Computed values

We ran r2SCAN meta-GGA on Ta on an interfacial Si site (coincidence interface, Si-terminated CoSi2(111) / N-terminated WC-type TaN(0001)) (solute replacing the most open Si atom, one per 0.86 nm², 7:12 surface-cell coincidence, 10.9° rotation, strain on TaN -2.2% and -2.2%) (remark: not checked against measurements; an idealized interface, with no sites tried inside the TaN; a lower structure may exist; the clean interface may be only metastable) and found that its segregation energy from a substitutional site in bulk CoSi2 (negative if bound) is -0.34 eV.